First-principles data

HSE06 at r2SCAN's lattice gives a complex of an interstitial hydrogen atom and an interstitial hydrogen atom in HfO2 (Pca21) (charge 0, C1 symmetry, local vibrational mode: the highest of 4, mainly a stretch of H-H) a harmonic wavenumber of 4261 cm-1.

rev-vdW-DF2 predicts that the band of the antisymmetric Si-O stretch of O bonded to two Si (one mode per cell) at the reacting site after the step O-H* + SiH2I2 → O-SiH2I* + HI on amorphous SiO2 surface carrying 4.1 × 10¹⁴ OH/cm² (lateral cell size 1.5 nm²) (remark: such values missed their lab check in r2SCAN+rVV10; one small patch, and a learned potential made the glass; the product may have lower forms) has a harmonic wavenumber of 1098 cm-1.

PBEsol gives the band of the Si-N stretch of NH bonded to Hf and Si (one mode per cell) at the reacting site after the step N-H* + HfCl4 → N-HfCl3* + HCl on 2×1-reconstructed (100) face of silicon with each row consisting of identically oriented NH2–Si–Si–H dimers (lateral cell size 1.2 nm²) (remark: the product may have lower forms) a harmonic wavenumber of 816 cm-1.

RPBE at r2SCAN's lattice predicts that B on Si's site next to C on N's site in β-Si3N4 (P63/m) (charge +1, C1 symmetry, local vibrational mode: the highest of 3) (remark: may lie within the host's longitudinal optical band) has a harmonic wavenumber of 1161 cm-1.

PBEsol gives the band of the bend of OH bonded to Ga (the lower in wavenumber of 2 such; 2 modes per cell) on GaN(0001), with OH on three in four of the top Ga atoms and H2O on the rest (1.0 nm² cell) (remark: the slab has an unscreened polarization field) a harmonic wavenumber (intensity-weighted mean) of 858 cm-1.

PBEsol at r2SCAN's lattice predicts that a complex of a calcium substitutional on aluminum and a carbon substitutional on aluminum in α-Al2O3 (charge 0, C1 symmetry, local vibrational mode: the 3rd highest of 3, mostly of atoms other than the defect's C) (remark: its lab check passed, but had no case like this) has a harmonic wavenumber of 1057 cm-1.